DFT results

- Fe₂SnU₂ (100) (P4/mbm, No. 127), 7.2 Å film: DFT-LDA (remark: doubtful: differences from other cells or methods may come from unequal k-meshes, smearings or other settings) largest spin moment on one atom 0.999 μB
- Cr2Se2ClI (Pmm2), sheet, 2 layers: HSEsol largest spin moment on one atom 3.138 μB